DFT results

* clean monoclinic HfO₂(001) slab, surface Hf atom (bonded to 5 O, and to Cl of the adsorbate; 0.8 Å below the adsorbate-free surface's top heavy atom; one of 2 alike) beside intact adsorbed TiCl4, adsorbate coverage of 0.95 per nm²: r2SCAN ΔSCF on r2SCAN+rVV10 geometries (remark: its lab check passed, but had no case like this; the surface is metastable, as it has a lower form; its calibration, in a metal, may not carry over; at best metastable, as a reacted form is lower; less sure for a transition metal in a compound) Hf 4f7/2 binding energy (referenced to the vacuum level of the adsorbate-free surface, calibrated to one measured line) 22.07 eV
* the first transition state in the aqueous cleavage of the Si-Si bond of SiF3-SiH3 (a cluster model of silicon) by water (helped by H3PO4), 3 further explicit waters, etchant at 1 mol/L, associative path; at this point: Si-O forms and 2 H transfers: ωB97M-V/SMD//B3LYP-D4 Wiberg bond order (WBO) of the silicon–silicon bond to the leaving group 0.90, intrinsic atomic orbital (IAO) charge on the Si center 1.65 e, IAO charge on the leaving Si 0.29 e, Wiberg bond order (WBO) of the forming silicon–oxygen bond 0.43